Simulation summary

formula  symmetry  theory  result
strontium silver indium germanide SrAg2InGe  Imm2  r2SCAN  unscreened Drude ħω_p 4.56 eV; minimum Drude plasma frequency over polarization directions 3.67 eV; lowest-energy plasmon 11.03 eV; total solar absorptance of an opaque surface 47 %; VLT (10 nm film) 21 %; hyperbolic window width 0.11 eV
Zr2RhCu intermetallic  P2_1/m  r2SCAN  nearest-neighbour Zr–Rh distance 2.71 Å; nearest-neighbour Rh–Cu distance 2.73 Å
IrPd3Pt4 intermetallic  I4/mmm  r2SCAN  electronic density of states at the Fermi level N(E_F) 1.55 per eV per atom
C6Cs2FeLiN6  Fm-3m  r2SCAN  electric field gradient V_zz at Cs -0.41 ×10²¹ V/m²; (V_xx − V_yy)/V_zz at the Cs site 0.00; absolute value of eQV_zz/h at the cesium nucleus 0.034 MHz; highest nuclear quadrupole resonance frequency of cesium 0.007 MHz; electric field gradient V_zz at Li 0.00 ×10²¹ V/m²; electric field gradient V_zz at Fe 12.0 ×10²¹ V/m²
Ni4InSn6  I-42m  r2SCAN  Fermi-level DOS projected onto Ni 3d orbitals (per eV per Ni atom) 0.57; Fermi-level DOS projected onto In 5s orbitals (per eV per In atom) 0.22; Fermi-level DOS projected onto In 5p orbitals (per eV per In atom) 0.21; Fermi-level DOS projected onto Sn 5s orbitals (per eV per Sn atom) 0.14; Fermi-level DOS projected onto Sn 5p orbitals (per eV per Sn atom) 0.34
copper ruthenium tantalum oxide CuRuTaO6  P4_2nm  r2SCAN  effective mass of electrons 2.80 mₑ
V2O5  P-1  r2SCAN shifted to the HSE06 gap  index of refraction at 29° to the a-axis for a wavelength of 589 nm 2.08; refractive index at 589 nm at 20° to the c axis 2.34; principal refractive index at 589 nm (41° from b) 2.58
AsGe2Ni6  P-62m  r2SCAN  nearest-neighbour Ni–Ge distance 2.30 Å; nearest-neighbour Ni–As distance 2.31 Å
PuSe2I2  P-1  r2SCAN+rVV10  magnetic moment 0.0 μ_B/atom
NiPtCu intermetallic  P4/nmm  r2SCAN  average Bader volume of Ni 10.3 Å^3; average Bader volume of Pt 16.4 Å^3; average Bader volume of Cu 10.8 Å^3
potassium copper indium chloride K2CuInCl6  Fm-3m  r2SCAN+rVV10  energy above the convex hull 36 meV atom⁻¹; cohesive energy per atom 3.28 eV/atom; calculated density 3.15 g/cc
NbCoPt2 intermetallic  Pmmn  r2SCAN  Nb 4d orbital occupancy per atom 4.2; mean energy of the filled niobium 4d states measured from the Fermi level -3.42 eV; Co 3d orbital occupancy per atom 7.7; mean energy of the filled cobalt 3d states measured from the Fermi level -2.47 eV; Pt 5d orbital occupancy per atom 8.9; mean energy of the filled platinum 5d states measured from the Fermi level -4.25 eV
AgAsO6Pd  P-31c  r2SCAN  formation enthalpy -0.6 eV/atom
Ta2Nb intermetallic  P-3m1  r2SCAN  nearest-neighbour Ta–Nb distance 2.84 Å
C15H10ClNO2  P-1  r2SCAN+rVV10 shifted to the HSE06 gap  theoretical excess of the optical onset over the energy gap 0.01 eV; photon energy at which the direct absorption coefficient reaches 10 μm⁻¹ 3.77 eV; coefficient of direct absorption for 589 nm light 0.00 per μm; maximum theoretical PV efficiency for a 0.5-micrometer-thick absorber (direct absorption only) 10.1 %
zinc arsenide Zn6As5  R-3c  r2SCAN  ε_2^inter(0.5 eV) 18; ε_2^inter(0.75 eV) 9.5; ε_2^inter(1 eV) 5.9; ε_2^inter(1.25 eV) 4.4; ε_2^inter(1.5 eV) 3.5; ε_2^inter(2 eV) 4.3
scandium magnesium hafnium nitride Sc2MgHfN  P4/mmm  r2SCAN  (V_xx − V_yy)/V_zz at the Hf site 0.00; absolute value of eQV_zz/h at the hafnium nucleus 3410 MHz; highest nuclear quadrupole resonance frequency of hafnium 731 MHz; electric field gradient V_zz at N -0.72 ×10²¹ V/m²; (V_xx − V_yy)/V_zz at the N site 0.00; absolute value of eQV_zz/h at the nitrogen nucleus 0.355 MHz
WGa12Al6 intermetallic  R-3  r2SCAN  electric field gradient V_zz at W 14.2 ×10²¹ V/m²; (V_xx − V_yy)/V_zz at the W site 0.00; electric field gradient V_zz at Al -2.08 ×10²¹ V/m²; (V_xx − V_yy)/V_zz at the Al site 0.07; absolute value of eQV_zz/h at the aluminum nucleus 7.36 MHz; highest nuclear quadrupole resonance frequency of aluminum 2.20 MHz
strontium bismuth plutonium oxide Sr2BiPuO6  C2/m  r2SCAN  nearest-neighbour Pu–O distance 2.14 Å; nearest-neighbour Bi–O distance 2.32 Å; nearest-neighbour Sr–O distance 2.50 Å
thallium barium iodide Tl2BaI4  Cmmm  r2SCAN+rVV10  formation enthalpy -1.2 eV/atom
titanium tungsten phosphide TiWP2  P-3m1  r2SCAN  electric field gradient V_zz at Ti -0.60 ×10²¹ V/m²; (V_xx − V_yy)/V_zz at the Ti site 0.00; absolute value of eQV_zz/h at the titanium nucleus 3.59 MHz; highest nuclear quadrupole resonance frequency of titanium 0.770 MHz; electric field gradient V_zz at W -16.6 ×10²¹ V/m²; (V_xx − V_yy)/V_zz at the W site 0.00
CaCoGa6 intermetallic  P4/mmm  r2SCAN  V/N 18 Å^3/atom
ussingite (AlHNa2O9Si3)  -  r2SCAN  linear pressure coefficient of E_g 72.4 meV/GPa; theoretical hydrostatic deformation potential of the gap (dE_g/dlnV) -3.87 eV; theoretical direct-gap volume deformation potential a_V -3.98 eV; bulk modulus of elasticity 53.4 GPa
sodium palladium gold oxide NaPdAuO4  Imma  r2SCAN  energy offset between the first and second valence bands 0.06 eV
La4NiAu intermetallic  P2_1/m  r2SCAN  shear modulus of elasticity 15.6 GPa; modulus of elasticity in tension 41.0 GPa; negative ratio of transverse to axial strain 0.31; calculated density 7.45 g/cc; bulk modulus of elasticity 34.3 GPa; universal anisotropy index (5G_V/G_R + K_V/K_R − 6) 0.72
MgTiRhZn intermetallic  P4mm  r2SCAN  electronic density of states at the Fermi level N(E_F) 0.54 per eV per atom
As2CsSe4  P-1  r2SCAN + SOC  r2SCAN gap with SOC 1.44 eV
Mg3Zn5Ga6 intermetallic  Pmmn  r2SCAN  Fermi-level DOS projected onto Zn 3d orbitals (per eV per Zn atom) 0.012; Fermi-level DOS projected onto Ga 4s orbitals (per eV per Ga atom) 0.089; Fermi-level DOS projected onto Ga 4p orbitals (per eV per Ga atom) 0.36
aluminum tin telluride Al2SnTe  I-42d  r2SCAN+rVV10  electric field gradient V_zz at Al -4.25 ×10²¹ V/m²; (V_xx − V_yy)/V_zz at the Al site 0.51; absolute value of eQV_zz/h at the aluminum nucleus 15.1 MHz; highest nuclear quadrupole resonance frequency of aluminum 4.32 MHz; electric field gradient V_zz at Sn -0.78 ×10²¹ V/m²; (V_xx − V_yy)/V_zz at the Sn site 0.00
MgZn7Ga12  R-3  r2SCAN  volume-normalised absorption cross-section of a small spherical particle in water over 400–700 nm 4.7 μm²/μm³; volume-normalised absorption cross-section of a small spherical particle in water over 700–1350 nm 1.3 μm²/μm³
gallium zirconium sulfide GaZr5S8  C2/m  r2SCAN  product of resistivity and electron mean free path along the least favourable axis 79.7 ×10⁻¹⁶ Ω m²
Ti14TaNb intermetallic  Amm2  r2SCAN  V/N 17 Å^3/atom